crystal & space group & theory & V/N [A^3/atom] \\
\hline
Nb$_{3}$C$_{2}$ & No. 160 & r²SCAN & 13.1 \\
Sn$_{5}$Ge$_{4}$Pb$_{3}$ & No. 156 & PET-OMAD-S (machine-learned potential) & 32.1 \\